DFT results

## YCu (Pm-3m), (110) surface, 9.7 Å film
r²SCAN results
density of states within about 0.2 eV of the Fermi level: 0.792 states/eV per atom

## trigonal In2 S1 Se1 (P3̄m1, #164), two-dimensional crystal, thickness of 2 layers
PBEsol+D3(BJ) results
electron affinity: 4.63 eV

## Mo4S3Se5 (P3m1), V substituting for Mo (site 2 of 4), 1 in 12
r²SCAN+D3(BJ) results
remark: doubtful
net spin moment of the cell: 0.224 μB
largest spin moment on one atom: 0.167 μB

## monoclinic Al4 Ga1 P5 (Cm, #8), neutral P-site vacancy (V_P) (site 2 of 5), supercell size: 30 atoms
PBE results
mean outward shift of the defect site's first shell of neighbours: -0.188 Å
largest shift of a host atom: 0.502 Å